First-principles data

Q: What does BLYP+D3(BJ) give for the (010) surface of CuTe2Br (P21/c) (9.6 Å film) (remark: doubtful: it includes the strain energy of another functional's geometry)?
A: The surface energy is 0.58 J/m².

Task: estimate the PBE result for the (11-20) surface plane of HfNbCrN3 (P3m1) (7.9 Å slab) (remark: doubtful).
Answer: surface energy 2.22 J/m²

Task: estimate the r²SCAN+rVV10 result for a free-standing 2D crystal of NbSnS2Se2 (Pm) (1-layer).
Answer: work function 5.52 eV

Experimentally, bulk Mo (Im-3m) has a band gap of 0 eV (a metal, no gap).
Task: estimate the LDA result for the (111) surface plane of bcc Mo (7.3 Å slab).
Answer: theoretical band gap 0.00 eV

Task: estimate the PBE result for the (001) surface plane of beta-Co (8.7 Å slab).
Answer: net moment 1.71 μB per atom

Task: estimate the AM05 result for the neutral Ge self-interstitial (Ge_i) in α-Ge (simulation box of 32 atoms).
Answer: theoretical gap between filled and empty levels 0.000 eV

Q: What does PBE+D3(BJ) give for a free-standing 2D crystal of TiS2 (P-3m1) (1-layer) (remark: doubtful)?
A: The density of states within about 0.2 eV of the Fermi level is 0.153 states/eV per atom.

Q: What does PBEsol give for CoAg (P-6m2)?
A: The density of states within about 0.2 eV of the Fermi level is 1.168 states/eV per atom, the mean Fermi velocity is 2.984 10⁵ m/s, the spin polarisation near the Fermi level is -73.92 % and the largest spin moment on one atom is 1.745 μB.

Q: What does HSE06 give for a sheet of InGaSe2?
A: The electron affinity is 3.77 eV.

Task: estimate the LAK result for TaNb2W3C5 (Cm).
Answer: theoretical band gap 0.00 eV

Task: estimate the TPSS result for the (100) surface plane of BiCuSeO (P4/nmm) (3.9 Å slab).
Answer: ionization potential 3.77 eV

In experiments on CaMg2As2 (Al2CaSi2 type, P-3m1), the density is 3.4 g/cm³ (X-ray density).
Task: estimate the PBE result for CaMg2As2 (C2/m).
Answer: density 3.345 g/cm³, mean distance to the nearest neighbour 2.747 Å and mean distance from As to its 4 nearest neighbours 2.684 Å

Task: estimate the PW91 result for the (100) surface plane of Co2HfSi2 (I4/mmm) (5.5 Å slab).
Answer: work function 4.31 eV

Q: What does PBEsol give for alpha-MoB2 (P6/mmm)?
A: The density of states within about 0.4 eV of the Fermi level is 0.494 states/eV per atom.

Task: estimate the r2SCAN result for ordered Mg0.5Zn0.5O (Cmmm).
Answer: volume 12.3 Å³ per atom

Task: estimate the PBEsol result for the (001) surface plane of face-centered cubic Ru (13.2 Å slab).
Answer: surface energy 3.39 J/m²

Task: estimate the r²SCAN+D3(BJ) result for ordered InGa0.5Al0.5O3 (R3).
Answer: theoretical band gap 2.56 eV

Task: estimate the PW91 result for Cl substituting for Se (ClSe) in antifluorite Li2Se (substituted fraction x = 1/16) (remark: doubtful: it includes the strain energy of another functional's geometry).
Answer: substitution energy 1.29 eV

Q: What does SevenNet-l3i5 (machine-learned potential) give for the (010) surface plane of MnP-type PtSi (3.6 Å slab)?
A: The surface energy is 1.13 J/m².

Task: estimate the PBEsol result for the (110) surface plane of Nb2VCN2 (I4/mmm) (8.6 Å slab).
Answer: density of states within about 0.2 eV of the Fermi level 0.599 states/eV per atom

Task: estimate the PW91 result for Cr3Ga (Pm-3n).
Answer: density of states within about 0.4 eV of the Fermi level 0.652 states/eV per atom

Q: What does PBE give for Sn substituting for Si in stishovite (SiO2) (P42/mnm) (1 in 16) (remark: doubtful)?
A: The substitution energy is 4.79 eV.

Q: What does PBE give for NaCuAs (P63/mmc)?
A: The lattice constant a is 4.056 Å and the lattice constant c is 8.937 Å.

Task: estimate the r2SCAN result for the (100) surface plane of NiSi (Pmmn) (13.3 Å slab).
Answer: surface energy 1.60 J/m²